{"formula": "non-crystalline InGaZnO4 formed by cooling at 3 kelvin per picosecond", "case": "H atom (of a hydroxyl; nearest O at 0.971 and 1.84 Å; its O has Zn at 1.94 Å (which has 5 O), In at 2.41 Å (5 O)) at interstitial H (charge -1; as a hydroxyl; nearest metals Zn at 2.3 Å, Ga at 2.3 Å, In at 2.5 Å, Ga at 2.8 Å and In at 2.8 Å)", "xc": "LAK on r²SCAN geometries", "remark": "such values missed their lab check, which had only other elements; a learned potential made the glass; it may ionize in a larger cell; metals trap two of the electrons, and in HSE06 such forms are almost never as stable as charge +1", "NQCC C_Q for ²H [MHz]": 0.276, "quadrupole asymmetry parameter η": 0.03}